First-principles data

We ran PBE0-D3(BJ)/SMD//B3LYP-D4 on the aqueous oxidation of the Ge-Ge bond of Ge(GeH3)2(OH)-GeH3 (a cluster model of germanium) by H2O2 with HF (3 further explicit waters, etchant at 1 mol/L, its parts already together, multistep oxidation) (remark: this method missed its lab check) and found that its relative Gibbs energy of the pre-reactive complex (25 °C, separated reactants as zero) is 8.3 kJ/mol, its G(adduct intermediate) − G(separated reactants) at 25 °C is 29.8 kJ/mol, its Gibbs free energy change from the separate reactants to transition state 2 (Ge–O bond formation, Ge–Ge and O–O bond rupture, H transfer) at 25 °C is 128.3 kJ/mol and its ΔGPC relative to isolated reactants (T = 25 °C) is -350.3 kJ/mol.

When the aqueous reaction of HF with the Si model cluster SiH3-SiH3 that cleaves its Si–Si bond (1 M etchant, 6 more waters treated explicitly, associative channel) is calculated with ωB97M-V/C-PCM//B3LYP-D4 (remark: this method missed its lab check), the relative Gibbs energy of the pre-reactive complex (25 °C, separated reactants as zero) is 36.8 kJ/mol, the free energy of the Si–F bond-forming transition state TS1 relative to the isolated reactants at 25 °C is 94.1 kJ/mol, the G(adduct intermediate) − G(separated reactants) at 25 °C is 83.4 kJ/mol, the Gibbs free energy of TS2 (Si–Si cleavage with 2 H transfers) relative to the separated reactants at 25 °C is 103.7 kJ/mol and the ΔGPC relative to isolated reactants (T = 25 °C) is -54.8 kJ/mol.

When the attack of water on silicon (modeled by the Si(SiH3)(OH)2-H cluster), aided by NH3(aq), with rupture of the Si–H bond (1 M etchant, 3 more waters treated explicitly, associative channel) is calculated with DLPNO-CCSD(T)/CBS//B3LYP-D4 plus ωB97M-V/SMD solvation (remark: this method missed its lab check), the relative Gibbs energy of the pre-reactive complex (25 °C, separated reactants as zero) is 20.2 kJ/mol, the Gibbs energy of activation for TS1 measured from the separated reactants (Si-O formation and H transfer, 25 °C) is 58.7 kJ/mol, the G(adduct intermediate) − G(separated reactants) at 25 °C is 50.7 kJ/mol, the Gibbs free energy of TS2 (Si–H bond cleavage with H transfer) relative to the separated reactants at 25 °C is 81.4 kJ/mol and the ΔGPC relative to isolated reactants (T = 25 °C) is -67.7 kJ/mol.

When the aqueous cleavage of the Si-C bond of Si(OH)2-CH2 in the ring Si(OH)2CH2(SiH2CH2) (a cluster model of SiC or SiCO) by OH⁻ (1 M etchant, 3 more waters treated explicitly, associative channel) is calculated with PBE0-D3(BJ)/SMD//B3LYP-D4 (remark: this method missed its lab check), the relative Gibbs energy of the pre-reactive complex (25 °C, separated reactants as zero) is -2.9 kJ/mol, the free energy of the Si–O bond-forming transition state TS1 relative to the isolated reactants at 25 °C is 49.8 kJ/mol, the G(adduct intermediate) − G(separated reactants) at 25 °C is 33.0 kJ/mol, the free energy of the second transition state (Si–C bond breaking and hydrogen transfer) relative to the isolated reactants at 25 °C is 47.7 kJ/mol and the ΔGPC relative to isolated reactants (T = 25 °C) is -157.1 kJ/mol.

When acidic Si–O hydrolysis (cluster: Si(OH)2F-OSi(OH)3, model for: SiO2, etchant: aq. H3O⁺) (1 M etchant, 4 more waters treated explicitly, associative channel) is calculated with LC-ωPBE-D3(BJ)/SMD//B3LYP-D4 (remark: this method missed its lab check; probably too high, as the hydronium must stay beside the bond), the relative Gibbs energy of the pre-reactive complex (25 °C, separated reactants as zero) is 16.1 kJ/mol, the free energy of the Si–O bond-forming transition state TS1 relative to the isolated reactants at 25 °C is 49.8 kJ/mol, the Gibbs free energy of the second intermediate (adduct) relative to the separated reactants at 25 °C is 56.8 kJ/mol, the free energy of the H-transfer transition state TS3 relative to the isolated reactants at 25 °C is 66.2 kJ/mol, the ΔG(INT3, adduct) vs. separated reactants at 25 °C is 65.1 kJ/mol and the ΔG(isolated reactants → Si–O cleavage TS4) at 25 °C is 67.7 kJ/mol.

We ran LC-ωPBE-D3(BJ)/SMD//B3LYP-D4 on the aqueous cleavage of the Si-Si bond of SiH3-SiH3 (a cluster model of silicon) by water (1 further explicit water, in pure water, direct path with no adduct) (remark: this method missed its lab check) and found that its relative Gibbs energy of the pre-reactive complex (25 °C, separated reactants as zero) is 19.8 kJ/mol, its ΔG(TS) relative to separated reactants (Si–O formation, Si–Si scission, H transfer, 25 °C) is 169.0 kJ/mol and its ΔGPC relative to isolated reactants (T = 25 °C) is -46.2 kJ/mol.

When the Si(SiH3)2(OH)-H + H2O2 + F⁻ reaction in water oxidizing the Si-H bond (silicon cluster model) (stepwise oxidation by 1 molar preassociated etchant with 3 added explicit waters) is calculated with ωB97M-V/C-PCM//B3LYP-D4 (remark: this method missed its lab check), the relative Gibbs energy of the pre-reactive complex (25 °C, separated reactants as zero) is 14.6 kJ/mol, the G(adduct intermediate) − G(separated reactants) at 25 °C is 40.5 kJ/mol, the G_rel of TS2 (H–O formation + Si–H scission + O–O scission + H transfer, 25 °C, zero at isolated reactants) is 90.2 kJ/mol and the ΔGPC relative to isolated reactants (T = 25 °C) is -424.6 kJ/mol.

We ran ωB97M-V/SMD//B3LYP-D4 on the aqueous cleavage of the Ge-Si bond of Ge(SiH3)3-SiH3 (a cluster model of SiGe) by HF2⁻ with NH4⁺ (3 further explicit waters, etchant at 1 mol/L, its parts already together, direct path with no adduct) (remark: this method missed its lab check) and found that its relative Gibbs energy of the pre-reactive complex (25 °C, separated reactants as zero) is 29.1 kJ/mol, its Gibbs energy of the transition state relative to the separated reactants (Ge-F forms, Si-F forms, Ge-Si breaks and H transfer, 25 °C) is 183.2 kJ/mol and its ΔGPC relative to isolated reactants (T = 25 °C) is 32.0 kJ/mol.

When F⁻-induced Si–O bond scission in Si(CH3)(OH)2–OSiH3 (low-k SiCOH cluster model) in aqueous solution (1 M etchant, 6 more waters treated explicitly, associative channel) is calculated with PBE0-D3(BJ)/SMD//B3LYP-D4 (remark: this method missed its lab check), the relative Gibbs energy of the pre-reactive complex (25 °C, separated reactants as zero) is -2.0 kJ/mol, the free energy of the Si–F bond-forming transition state TS1 relative to the isolated reactants at 25 °C is 41.4 kJ/mol, the G(adduct intermediate) − G(separated reactants) at 25 °C is 39.7 kJ/mol, the Gibbs free energy of TS2 (Si–O bond cleavage) relative to the separated reactants at 25 °C is 58.9 kJ/mol and the ΔGPC relative to isolated reactants (T = 25 °C) is 13.0 kJ/mol.

We ran PBE0-D3(BJ)/SMD//B3LYP-D4 on the aqueous WO2(OH)-OWO2OH + HBr reaction (W–O cleavage, WO3 cluster model) (3 extra explicit H2O, [preassociated etchant] = 1 M, via initial coordination of the entering group to the metal) (remark: this method missed its lab check; includes the metal's uptake of water; the metal may hold too few waters; forms with a further bridge, which can be much lower, were left out) and found that its relative Gibbs energy of the pre-reactive complex (25 °C, separated reactants as zero) is -10.5 kJ/mol, its free energy of the W–Br bond-forming transition state TS1 relative to the isolated reactants at 25 °C is 5.4 kJ/mol, its free-energy difference at 25 °C (first intermediate, with the bond intact and a non-water entering group attached to the metal, minus separated reactants) is -18.9 kJ/mol, its ΔG(TS2, 2 H transfers) vs. separated reactants at 25 °C is 30.1 kJ/mol, its Gibbs free energy of the second intermediate (bond intact, new non-water ligand on the metal) relative to the separated reactants at 25 °C is 4.7 kJ/mol and its free energy of the third transition state (W-O bond breaking) with respect to the isolated reactants at 25 °C is 29.2 kJ/mol.

We ran LC-ωPBE-D3(BJ)/SMD//B3LYP-D4 on the splitting of the silicon–nitrogen bond of SiF2-NH in the SiF2NH(SiH2NH) ring, a molecular model of silicon nitride, on reaction with H3PO4 in water (1 M etchant, 3 more waters treated explicitly, associative channel) (remark: this method missed its lab check) and found that its relative Gibbs energy of the pre-reactive complex (25 °C, separated reactants as zero) is 30.7 kJ/mol, its Gibbs energy change from the separated reactants to the first intermediate (adduct) at 25 °C is 22.7 kJ/mol, its ΔG(TS2, 2 H transfers) vs. separated reactants at 25 °C is 26.5 kJ/mol, its Gibbs free energy of the second intermediate (adduct) relative to the separated reactants at 25 °C is -60.6 kJ/mol, its free energy of the H-transfer transition state TS3 relative to the isolated reactants at 25 °C is -42.0 kJ/mol and its ΔG(INT3, adduct) vs. separated reactants at 25 °C is -40.1 kJ/mol.

When the aqueous cleavage of the Ta-O bond of TaO(OH)2-OTaO(OH)2 (a cluster model of Ta2O5) by F⁻ (no further explicit waters, etchant at 1 mol/L, a path on which the metal first binds the new group) is calculated with PBE0-D3(BJ)/SMD//B3LYP-D4 (remark: this method missed its lab check; includes the metal's uptake of water; the metal may hold too few waters; with so few waters the separated reactants lie too high, so the etchant seems too reactive; forms with a further bridge, which can be much lower, were left out), the relative Gibbs energy of the pre-reactive complex (25 °C, separated reactants as zero) is -59.2 kJ/mol, the free energy of the Ta–F bond-forming transition state TS1 relative to the isolated reactants at 25 °C is -43.6 kJ/mol, the Gibbs free energy change from the separated reactants to the bond-intact intermediate bearing a new non-water ligand on the metal center at 25 °C is -114.7 kJ/mol, the Gibbs free energy of TS2 (Ta–O bond cleavage) relative to the separated reactants at 25 °C is -42.1 kJ/mol and the ΔGPC relative to isolated reactants (T = 25 °C) is -47.6 kJ/mol.